Computed values

Crystal; Space group; Case; Method; Remark; Result
hydroxylated monoclinic HfO2(-111), with 2.3 terminal OH and 2.3 bridging OH per nm²; -; "band of the antisymmetric deformation of CH3 bonded to Al and Hf (the lower in wavenumber of 2 such; one mode per cell) at the reacting site after the step O-H* + AlMe3 → O-AlMe2* + CH4, 1.3 nm² cell"; GGA-PBEsol; "such values missed their lab check in r2SCAN+rVV10; the product may have lower forms"; band position (harmonic approximation) 1329 cm⁻¹
H–H bond breaking (H2* → 2 H*) on Mo(321) at an acac precoverage of 2.4 per nm²; -; 1.67 nm² cell, acac: acetylacetonate; optB88-vdW//rev-vdW-DF2; "the same calculation in rev-vdW-DF2 missed its lab check on clean surfaces' barriers; it may split as it lands"; barrier height from the adsorbed reactant to the transition state 0.08 eV
α-quartz SiO2 (10-10) slab, vicinal silanol coverage 7.6 nm⁻²; -; "etch step (*O)2SiF2 + HF(g) → (*O)SiF3 + *OH (HF breaking the Si-O back bond, with a neighbouring group of the surface as the proton's relay; once the site has reacted with 1 HF), 1.31 nm² cell"; r2SCAN+rVV10; -; "Si-F distance at the transition state (a bond that the reaction forms) 1.81 Å; O-H distance at the TS (shorter of the two bonds formed) 1.01 Å; O-H distance at the TS (longer of the two bonds formed) 1.66 Å; scissile F–H bond length in the transition structure 1.52 Å; scissile O–H bond length in the transition structure 1.02 Å; scissile Si–O bond length in the transition structure 1.67 Å"
orthorhombic Si2 Zr1; Cmcm; vacancy-mediated Rh diffusion, on Si's site, paired with a vacancy of Si, axes c < a < b, rich limits set by the pure elements or spontaneous vacancies, ignoring other compounds; r²SCAN; "this method missed its lab check; diffusion in real samples may be far faster"; "activation energy of diffusion with equilibrium vacancies, Zr-rich 1.74 eV; activation energy of diffusion with equilibrium vacancies, Si-rich 2.54 eV"
amorphous 2:1:1 indium-gallium-zinc oxide; -; O atom (neighbours In at 2.12 Å (which has 5 O), In at 2.19 Å (6 O), In at 2.20 Å (6 O), In at 2.24 Å (6 O)), defect-free, quenched sample 8; r²SCAN; "not checked against measurements; a learned potential made the glass"; initial-state chemical shift of the O 1s binding energy from its mean in the defect-free film -0.04 eV
W(NtBu)2(NMe2)2 adsorbed on Ge(100)-(2×1), with one Cl on each dimer atom; -; coverage 0.39 per nm², intact; r2SCAN+rVV10; "not checked against measurements; the gap nearly closes, so it's sensitive to the cell and method"; adsorption energy, negative when adsorption is favourable -0.63 eV
complex of one oxygen vacancy and 2 hydrogen atoms near the a-HfO2/a-SiO2 interface; -; 1.5 Å into the amorphous SiO2 from interface 1; HSE; one site in one model; net spin moment, q = 0 0.00 μ_B
ligand-exchange pathway from NbF5 + Ga(CH3)3 to Nb(CH3)F4 + Ga(CH3)2F in the gas phase; -; -; ωB97X-D3(BJ); -; "reacting Nb-F bond length in reactant 1 1.87 Å; Nb-F Mayer BO (reacting bond, reactant 1) 0.93; atomic charge of Nb in the first reactant from Hirshfeld population analysis 1.16 e; second reactant's reacting Ga–C bond length 1.97 Å; Mayer bond order (MBO) of the reactive Ga–C bond in the second reactant 1.03; net atomic charge of Ga in the second reactant from Hirshfeld analysis 0.52 e"
Ni(111) carrying one adatom; -; added Ni atom (originally bonded to 3 Ni) carrying 1 tfac (tfac = trifluoroacetylacetonate), 1.30 nm² cell; r2SCAN+rVV10; -; "Ni Bader charge 0.65 e; total ligand charge from Bader analysis -1.14 e; Ni atom outward displacement 0.05 Å; minimum Ni-surface bond length 2.25 Å; number of unbroken bonds between the Ni atom and the surface 4"
hexagonal 2H-WS2 (P63/mmc) with W sites 4.17% occupied by Os (7.7×10²⁰ dopants/cm³); -; bulk layered crystal, periodic array of neutral dopants, at the undoped r2SCAN+rVV10 lattice, site symmetry mm2, no spin-orbit coupling; r2SCAN on r2SCAN+rVV10 geometries; "not checked against measurements; one dopant per cell can't show mixed charge states"; ratio of free-carrier concentration in the host bands to dopant concentration 0.00
C; Fd-3m; B on C's site next to O on C's site, charge 0, spin 1/2, about Cs symmetry, nucleus: C with 3 C at 1.48 Å, with the most spin; r2SCAN on HSE06 geometries; in a test radical the isotropic part was over 25% off the all-electron value; "¹³C isotropic hyperfine parameter a_iso 205 MHz; b(¹³C) (where A∥ = a + 2b) 81.7 MHz"
monoclinic ZrO2; P21/c; pair made of substitutional N on the O site and substitutional Y on the Zr site (NO–YZr), charge +3, spin 1/2, on the O site with 3 Zr at a mean 2.09 Å, about C1 symmetry; HSE; -; "total nitrogen spin population 0.65 electrons; total oxygen spin population 0.34 electrons; total yttrium spin population 0.00 electrons; total zirconium spin population 0.01 electrons"